First-principles data

compound & symmetry & functional & result \\
\hline
BaAuIn2 & Cmcm, No. 63 & DFT-r2SCAN & Ba 5p electron count per atom (filled states) 6.0; occupied Ba 5p band center relative to the Fermi level -14.07 eV; Au 5d electron count per atom (filled states) 9.6; occupied Au 5d band center relative to the Fermi level -4.89 eV; In 5s electron count per atom (filled states) 1.4; occupied In 5s band center relative to the Fermi level -5.21 eV \\
Na3BiO(OH)4·2H2O & P-1, No. 2 & r²SCAN+rVV10 & H 1s electron count per atom (filled states) 0.3; occupied H 1s band center relative to the valence band maximum -6.30 eV \\
Ag2Zn2Ga3 & C2/m, No. 12 & DFT-r2SCAN & free-carrier plasma energy without interband screening 7.52 eV; smallest eigenvalue of the unscreened plasma frequency tensor 5.89 eV; lowest plasmon energy ħω_pl 12.31 eV; localised surface plasmon Q factor (−ε1/ε2) for 633 nm light 1.1; total solar absorptance of an opaque surface 20 %; visible transmittance T_vis at a film thickness of 10 nm 15 % \\
FePdOTe & P4/nmm, No. 129 & DFT-r2SCAN & bulk modulus K 85 GPa \\